Computed values

According to HSE, C12H14Cu3N16O6 [P-1] has a computed direct band gap of 3.07 eV.

According to r2SCAN+U, CeCoFe2O6 [Pnn2] has a site-resolved magnetic moment (Ce) of 0.03 Bohr magnetons and a site-resolved magnetic moment (Co) of 2.56 Bohr magnetons.